With DFT-PBEsol, we obtain for Mo2RhAl [P4/mmm] a volume of 14.5 Å3/atom.

With HISS, we obtain for rhombohedral ordered Cd₀.₂₅Hg₀.₇₅Te [R3m, rhombohedral] (2 GPa) a volume of 33.2 Å3/atom.

With PET-MAD-S 1.6 (machine-learned potential), we obtain for orthorhombic ScNbO₄ [Cmc2₁, orthorhombic] (+1.6% isotropic strain within the (001) plane) a volume of 13.0 Å3/atom.

Calculations on cubic AuInSn [F4̄3m, cubic] with DFT-r2SCAN yield a volume of 24.4 Å3/atom.